Simulation summary

r2SCAN predicts that YBCO-124 (Ba2YCu4O8) has a ν (polycrystalline) of 0.312, a C11 of 277 GPa, a C12 of 77.0 GPa, a C13 of 108 GPa, a C33 of 193 GPa and a C66 of 59.1 GPa.